ThOPo (No. 129), two-dimensional structure, 2 layers thick
functional: r2SCAN+D3(BJ)
cleavage energy: 0.41 J/m²

HfZr2Co3 (No. 164)
functional: PBEsol
remark: doubtful: the cells may be in different spin or electronic states, so their differences needn't come from the stated change
largest spin moment on one atom: 0.694 μB

Mg2CdZnO4 (No. 156), (11-20) surface, d_slab = 6.7 Å
functional: PBEsol
electron affinity: 4.07 eV

ordered SnS0.75Se1.25 (No. 156), point defect P(Se) (site 2 of 5), 1/15 substitution
functional: r2SCAN+D3(BJ)
lattice constant a: 3.775 Å
lattice constant c: 24.13 Å
mean distance from the doped site to its 3 nearest neighbours: 2.575 Å
change in volume per atom: -0.760 %

Ni6Zn2Ge, (10-10) surface slab, thickness ≈ 12 Å, indices referred to the ordered cell, Pt substituted for the outermost Ni
functional: HISS
density of states within about 0.2 eV of the Fermi level: 0.412 states/eV per atom

Ba2ZnReO6 (Fm-3m), La substituting for Ba, 1 in 8
functional: SevenNet-0 (machine-learned potential)
substitution energy: -0.95 eV

Pd2Zn5 (No. 127), (100) surface, d_slab = 13.1 Å
functional: OFR2
calculated band gap: 0.00 eV

Ba6SiGeO2 (I-42m)
functional: r2SCAN
remark: doubtful: the gap is so narrow that the bands may be inverted
mean electron effective mass: 0.14 electron masses

HfNb2B4 (No. 71)
functional: PBEsol
remark: doubtful: two programs disagree under PBEsol
extinction coefficient at 589 nm: 2.852

TiIrZn2 (No. 216), (110) surface, d_slab = 10.8 Å
functional: optB88-vdW
remark: doubtful: it includes the strain energy of another functional's geometry
surface energy: 1.66 J/m²

ZnAl2O4 (Cmcm)
functional: v2-sregTM
mean electron effective mass: 0.34 electron masses

Ba8Sn3GeP8 (P1)
functional: PET-MAD-S 1.6 (machine-learned potential)
bulk modulus: 37 GPa

BaMoFeP2 (No. 119), (100) surface, d_slab = 7.7 Å
functional: r2SCAN
remark: doubtful: it includes the strain energy of another functional's geometry
surface energy: 1.47 J/m²

ZrNiCuAl (P-3m1), Ga substituting for Al (next to 6 Ni), 1 in 8
functional: HSE06
substitution energy: 0.19 eV

CaMgCu (P4/nmm)
functional: SG4
density of states within about 0.2 eV of the Fermi level: 0.607 states/eV per atom

Y3Ir2Pd (No. 65), neutral point defect Pd(Y) (8-fold site), 24 atoms per supercell, pure elements as reference
functional: LDA
remark: doubtful: it includes the strain energy of another functional's geometry
formation energy: 2.14 eV